DFT results

compound & symmetry & functional & remark & result \\
\hline
NiSO4 & Pmn21 & r2SCAN+U & - & nearest neighbours (S–O) 1.45 Å; nearest neighbours (Ni–O) 2.05 Å \\
PrMgRh & Pnma & r2SCAN meta-GGA & - & states at the Fermi level 0.48 per eV per atom \\
alpha-CoC$_2$O$_4$·2H$_2$O & - & r2SCAN+U+rVV10 & - & elastic constant (C11) 22.0 GPa; elastic constant (C12) 13.8 GPa; elastic constant (C13) 16.9 GPa; elastic constant (C22) 178 GPa; elastic constant (C23) 33.5 GPa; elastic constant (C33) 109 GPa \\
Co$_3$(PO$_4$)$_2$·H$_2$O & P2$_1$/c & r2SCAN+U & - & electrons per atom (filled shells, O 2p) 5.1; band centre from the valence band top (filled shells, O 2p) -3.93 eV \\
VMnIr$_6$ & P-6m2 & r2SCAN meta-GGA & - & log moment slope with log volume 1.31; hydrostatic bulk modulus 314 GPa \\
K2Mn3(HPO3)4 & R-3m & r2SCAN+U shifted to the HSE06 gap & - & refractive index at 589 nm (across c) 1.68; refractive index at 589 nm (along c) 1.67 \\
NH$_4$RbBr$_2$ & I4$_1$/amd & r2SCAN meta-GGA & - & nearest neighbours (N–H) 1.02 Å; nearest neighbours (H–Br) 2.62 Å; nearest neighbours (Rb–Br) 3.42 Å \\
Ba3Al2As4 & C2/c & r2SCAN+rVV10 & - & mean Bader basin volume (Ba) 28.9 Å³; mean Bader basin volume (Al) 8.1 Å³; mean Bader basin volume (As) 41.2 Å³ \\
Sc2ZrFe & Imm2 & r2SCAN meta-GGA & - & largest spin moment within a sphere 1.53 μB \\
C2H12F6N6Zr & P-1 & r2SCAN+rVV10 & - & distance to the next valence band 0.00 eV \\
Zr$_2$Rh$_5$Pt & Pbam & r2SCAN meta-GGA & - & unscreened plasma energy of free electrons 5.38 eV; least unscreened plasma energy over polarisations 5.23 eV; lowest plasmon 9.93 eV; plasmonic quality −ε1/ε2 at 633 nm 0.14; sunlight absorbed by an opaque piece 39 %; daylight through a 10 nm film 23 % \\
TiFeCo$_2$Ir$_2$Ga$_2$ & P-4m2 & r2SCAN meta-GGA & - & states at Fermi level with spin-orbit coupling 0.19 per eV per atom \\
Ba3Zr2Se7 & I4/mmm & r2SCAN+rVV10 shifted to the HSE06 gap & - & calculated onset above band gap 0.42 eV; onset of direct absorption at 10 per μm 2.05 eV; direct absorption at 589 nm 11 per μm; efficiency of an ideal solar cell 0.5 μm thick by direct absorption 15.1 % \\
Ba$_3$Al$_3$Si$_2$ & Cmcm & r2SCAN meta-GGA & - & interband ε2 (3 eV) 14; interband ε2 (5 eV) 6.6 \\
LaMgPd$_2$Al & I-4m2 & r2SCAN meta-GGA & metallic, and in good metals electrons carry most of the heat & electronic thermal conductivity by Wiedemann Franz at 300 K 34 W/(m K); bulk over shear modulus 4.60; longitudinal sound speed 4.18 km/s; transverse sound speed 1.71 km/s; mean sound speed 1.94 km/s; Debye temperature 211 K; minimum lattice thermal conductivity 0.56 W/(m K) \\
BaIn$_2$Sn$_3$ & P6/mmm & r2SCAN meta-GGA & - & states at the Fermi level per eV per atom of its element (Ba 5d) 0.39; states at the Fermi level per eV per atom of its element (In 5s) 0.14; states at the Fermi level per eV per atom of its element (In 5p) 0.31; states at the Fermi level per eV per atom of its element (Sn 5s) 0.11; states at the Fermi level per eV per atom of its element (Sn 5p) 0.42 \\
Zr$_2$Pt$_2$Cu$_2$InAl & P-4m2 & r2SCAN meta-GGA & - & field gradient Vzz (Cu) 1.04 ×10²¹ V/m²; field gradient's asymmetry (Cu) 0.43; quadrupole coupling size (Cu) 5.52 MHz; highest NQR line (Cu) 2.84 MHz; field gradient Vzz (In) 0.53 ×10²¹ V/m²; field gradient's asymmetry (In) 0.00 \\
Sr2ZnIn7 & P-4m2 & r2SCAN meta-GGA & - & electrons per atom (filled shells, Zn 3d) 10; band centre from the Fermi level (filled shells, Zn 3d) -7.54 eV; electrons per atom (filled shells, In 5s) 1.1; band centre from the Fermi level (filled shells, In 5s) -5.99 eV; electrons per atom (filled shells, In 5p) 2.4; band centre from the Fermi level (filled shells, In 5p) -2.98 eV \\
Ag$_3$Au$_4$Ga$_2$ & C2/m & r2SCAN meta-GGA & - & absorption of a small sphere in water (400 to 700 nm) 22 μm²/μm³; absorption of a small sphere in water (700 to 1350 nm) 2.0 μm²/μm³ \\
K2ZnAt4O12·2H2O & C2 & r2SCAN meta-GGA & - & electrons per atom (filled shells, K 3p) 6.0; band centre from the valence band top (filled shells, K 3p) -10.89 eV; electrons per atom (filled shells, Zn 3d) 9.9; band centre from the valence band top (filled shells, Zn 3d) -3.98 eV; electrons per atom (filled shells, At 6p) 2.1; band centre from the valence band top (filled shells, At 6p) -4.70 eV \\
NaTiF$_5$ & C2/c & r2SCAN meta-GGA & - & formation energy -3.52 eV per atom \\
ScPt2Si2 & C2/m & r2SCAN meta-GGA & - & unscreened plasma energy of free electrons 4.70 eV; least unscreened plasma energy over polarisations 4.09 eV; lowest plasmon 15.49 eV; sunlight absorbed by an opaque piece 45 %; daylight through a 10 nm film 30 %; width of hyperbolic range 0.00 eV \\
La$_8$PdGe$_5$ & I-4 & r2SCAN meta-GGA & - & states at the Fermi level 0.34 per eV per atom \\
La2Cu4ZnSn & P-3m1 & r2SCAN meta-GGA & - & unscreened plasma energy of free electrons 3.93 eV; least unscreened plasma energy over polarisations 2.67 eV; lowest plasmon 12.42 eV; plasmonic quality −ε1/ε2 at 633 nm 0.28; sunlight absorbed by an opaque piece 41 %; daylight through a 10 nm film 34 % \\
Na3Sr3AlSb4 & P63mc & r2SCAN+rVV10 & - & energy above hull 0.0 meV/atom; cohesive energy 3.12 eV/atom; density 3.95 g/cm³; formation energy with spin-orbit coupling -0.920 eV/atom \\
CaBiInBr6 & P-31c & r2SCAN+rVV10 & - & electron density of states mass 4.0 m_e; effective density of conduction states at 300 K 2e+20 per cm³; distance to the next conduction band 0.00 eV; hole mass 1.1 m_e; hole density of states mass 1.0 m_e; effective density of valence states at 300 K 2.6e+19 per cm³ \\
CsCa2Br5 & Immm & r2SCAN+rVV10 & - & electron density of states mass 0.75 m_e; effective density of conduction states at 300 K 1.6e+19 per cm³; distance to the next conduction band 0.45 eV; hole mass 6.5 m_e; hole density of states mass 8.5 m_e; effective density of valence states at 300 K 6.3e+20 per cm³ \\
Ta$_2$NbIn & P4/mmm & r2SCAN meta-GGA & - & unscreened plasma energy of free electrons 3.82 eV; least unscreened plasma energy over polarisations 3.08 eV; lowest plasmon 19.23 eV; sunlight absorbed by an opaque piece 43 %; daylight through a 10 nm film 19 %; width of hyperbolic range 0.00 eV \\
La$_6$CoIrIn$_2$ & I4/mmm & r2SCAN meta-GGA & - & colour CIELAB (L*) 79; colour CIELAB (a*) -5; colour CIELAB (b*) 8; colour CIELAB (C*) 10 \\
Zr$_3$Ru$_4$Ga & P4/mmm & r2SCAN meta-GGA & - & field gradient Vzz (Ga) -4.71 ×10²¹ V/m²; field gradient's asymmetry (Ga) 0.00; quadrupole coupling size (Ga) 19.5 MHz; highest NQR line (Ga) 9.73 MHz \\
Mn$_6$ZnP$_4$ & P-6m2 & r2SCAN meta-GGA & - & largest spin moment within a sphere 3.18 μB \\
C$_{11}$H$_{15}$N$_3$O$_6$S & P2$_1$ & r2SCAN+rVV10 & - & distance to the next valence band 0.00 eV \\